DFT results

Sr2CoMnO5 (P4/mmm), [001] axis strained uniaxially by -1.2% | PBE | a-axis lattice constant 5.497 Å | c-axis lattice parameter 3.736 Å | ρ 5.428 g/cm^3 | average distance from each atom to its closest neighbor 2.061 Å | shortest O–neighbor distance in the first coordination shell 1.868 Å | longest center-to-vertex distance in the O coordination polyhedron 2.003 Å
GeWO5 (I4mm) | r2SCAN | a-axis lattice constant 5.060 Å | c-axis lattice parameter 8.811 Å | ρ 4.952 g/cm^3 | average distance from each atom to its closest neighbor 1.805 Å
In2TeS (Fmmm) | r2SCAN | a-axis lattice constant 6.984 Å | b lattice parameter 11.74 Å | c-axis lattice parameter 11.77 Å | ρ 5.355 g/cm^3 | average distance from each atom to its closest neighbor 2.829 Å | shortest Te–neighbor distance in the first coordination shell 2.816 Å
alpha-Zr (P63/mmc) | PBE | a-axis lattice constant 3.223 Å | c-axis lattice parameter 5.174 Å | ρ 6.511 g/cm^3 | average distance from each atom to its closest neighbor 3.187 Å | shortest Zr–neighbor distance in the first coordination shell 3.187 Å | longest center-to-vertex distance in the Zr coordination polyhedron 3.223 Å; vs measured: a = 3.232, c = 5.147 Å, density 6490 kg/m³ (343 K)
Y3In5N8 (Cmm2), under biaxial strain of -2.4% in the (001) plane | LDA | a-axis lattice constant 6.486 Å | b lattice parameter 9.232 Å | c-axis lattice parameter 6.657 Å | ρ 7.939 g/cm^3 | average distance from each atom to its closest neighbor 2.286 Å | shortest N–neighbor distance in the first coordination shell 2.245 Å
IrPtSi2 (P21/m), under biaxial strain of +1% in the (010) plane | PBE | a-axis lattice constant 5.527 Å | b lattice parameter 3.549 Å | c-axis lattice parameter 6.156 Å | ρ 12.20 g/cm^3 | average distance from each atom to its closest neighbor 2.428 Å | shortest Ir–neighbor distance in the first coordination shell 2.414 Å
InGaAl2N4 (Cm) | PBE | a-axis lattice constant 11.95 Å | b lattice parameter 3.252 Å | c-axis lattice parameter 5.657 Å | ρ 5.023 g/cm^3 | average distance from each atom to its closest neighbor 1.944 Å | conventional-cell β 117.7 deg
WMo2Si6 (C222), [010] axis strained uniaxially by -3% | PBEsol | a-axis lattice constant 4.593 Å | b lattice parameter 7.688 Å | c-axis lattice parameter 6.637 Å | ρ 7.713 g/cm^3 | average distance from each atom to its closest neighbor 2.547 Å | shortest Mo–neighbor distance in the first coordination shell 2.554 Å